Simulation summary

rev-vdW-DF2 predicts that niobium fluoride (NbF5) [P4/n] (P = 4.5 GPa) has an electron effective mass of 2.52 electron masses.

DFT (PBEsol) predicts that chromium nitride (Cr3N2) [R-3c] has a density of states within about 0.2 eV of the Fermi level of 0.950 states/eV per atom, a shear modulus (Hill average) of 155.5 GPa, a Young's modulus (Hill average) of 403.5 GPa, an elastic constant C11 of 527.8 GPa, an elastic constant C12 of 177.7 GPa and an elastic constant C13 of 264.3 GPa.

SevenNet-l3i5 (machine-learned potential) gives iridium platinum palladium silicide (IrPt2PdSi4) [Pm] a volume of 15 Å³ per atom.

vdW-DF-C09 gives the Na-Li-Ca-Bi compound Na2Li2CaBi2 [R-3m] a lowest optical phonon at the zone centre (negative if imaginary) of 53.24 cm⁻¹.

DFT-LDA gives RbKS5 [Cm] an electron effective mass of 0.90 electron masses.

HSE06 hybrid DFT predicts that CoPtIr2Si5 [P3m1] has a density of states within about 0.2 eV of the Fermi level of 0.304 states/eV per atom.

r2SCAN+D3(BJ) predicts that hafnium vanadium sulfide (Hf2VS6) [R-3] (-1.5% (0001) biaxial strain) has a density of states within about 0.2 eV of the Fermi level of 0.460 states/eV per atom, a spin polarisation near the Fermi level of 96.63 % and a largest spin moment on one atom of 1.206 μB.

DFT-LDA gives gold indium oxide (AuInO2) [R-3m] a density of states within about 0.2 eV of the Fermi level of 0.147 states/eV per atom.

HSE06 hybrid DFT gives AgSbTe2 [Cmmm] (with the lattice vectors of AuSbTe2) (remark: doubtful) a mean Fermi velocity of 9.517 10⁵ m/s.

GLLB-SC gives Al6Se5S [P3m1] (-1.5% (0001) biaxial strain) an electron effective mass of 0.56 electron masses.

HSE06 hybrid DFT predicts that Ca2GeSe4 [Cmmm] has a calculated smallest direct gap of 0.443 eV.

DFT (PBEsol) gives Gd3Co2Zn [P4/mmm] (remark: doubtful; without LO-TO splitting) a highest zone-center phonon of 153 cm⁻¹.

DFT (PBEsol) gives TiNbGe2Si2 [C2] (uniaxial [010] strain of -2.4%) a calculated band gap of 0.0 eV.

MACE-MPA-0 (machine-learned potential) predicts that Ba2ScBiPb2O9 [Cmmm] has a formation energy of -2.0 eV per atom.

HSE06 hybrid DFT gives the Ta-Zn compound TaZn3 [P-6m2] a calculated band gap of 0.0 eV.

r2SCAN meta-GGA gives AgSO4 [I-4] (remark: doubtful: a missing or small moment may come from starting with too little spin, or none) a density of states within about 0.2 eV of the Fermi level of 0.611 states/eV per atom.

HSE06 hybrid DFT gives Cd5MgTe5S [Cm] (with the lattice vectors of Ca5MgTe5S) a calculated smallest direct gap of 1.008 eV.

r2SCAN meta-GGA gives Hg5SnSe4Te2 [Pmm2] a lattice constant a of 3.739 Å, a lattice constant b of 12.23 Å, a lattice constant c of 6.976 Å, a density of 8.808 g/cm³ and a mean distance to the nearest neighbour of 2.889 Å.

r2SCAN meta-GGA predicts that cubic CsHgCl3 [Pm-3m] has a Poisson's ratio (Hill average) of 0.332, a longitudinal speed of sound in a polycrystal of 3.279 km/s, a transverse speed of sound in a polycrystal of 1.645 km/s and an elastic Debye temperature of 176.2 K.

r2SCAN meta-GGA gives Fe2TlTe3 [Cmcm] (remark: doubtful: it includes the strain energy of another functional's geometry) a formation energy of 0.0 eV per atom.

SevenNet-0 (machine-learned potential) predicts that the Co-Ni-Al compound CoNiAl6 [R3m] has a formation energy of -0.1 eV per atom.

PET-OMat-S (machine-learned potential) predicts that gold aluminum carbide (Au2Al2C3) [R3m] has a volume of 14 Å³ per atom.

DFT (PBEsol) gives sodium silver yttrium chloride (NaAg2YCl6) [R3] a density of 3.679 g/cm³, a mean distance to the nearest neighbour of 2.640 Å, a lattice constant a of 6.752 Å, a lattice constant c of 18.53 Å and a mean distance from the Y site to its 6 nearest neighbours of 2.628 Å.

TPSS predicts that tungsten iron boride (W2FeB2) [P4/mbm] (uniaxially strained by +1.5% along [001], zero transverse strain) has a magnetic moment of 0.4 μB per atom.